DFT results

Calculations on the coincidence interface of Mo(110) with Ti-terminated TiN(111) (matched at 14:13 surface cells, rotated by 0.8°, TiN strained by 0.2% and -2.7%) with r2SCAN+rVV10 (remark: not checked against measurements; an idealized interface) yield a work of separation between the interfacial Mo layer and the rest of the Mo of 6.72 J m⁻².